excess Ag atom dissolved in porous OSG (SiCOH) at two methyl groups per three Si, q = 0, ensemble mean over amorphous models, lowest-energy site in each
functional: r²SCAN
remark: the glass is a bond-switching model
net Bader charge of Ag: 0.07 e
N↑ − N↓: 1 μ_B